At the DFT-PBEsol level, the band of the symmetric Hf-N stretch of N bonded to two C and Hf (mixed with the rock of CH3 bonded to N; symmetric N-C stretch of CH3 bonded to N; one mode per cell) at the reacting site after the step La-O-H* + Hf(NMe2)4 → La-O-Hf(NMe2)3* + HNMe2 (earlier: LaCp3 binds at O-H and loses Cp as CpH, then H2O replaces the grafted group's Cp with OH, releasing CpH (twice)) on (101) surface of α-cristobalite SiO$_{2}$ with 4.9 Q³ silanols/nm² (supercell cross-section 1.6 nm²) (remark: such values missed their lab check in r2SCAN+rVV10; another conformer than in r2SCAN+rVV10; other bonds also changed, which the equation doesn't show; the product may have lower forms) shows a harm. freq. of 518 1/cm.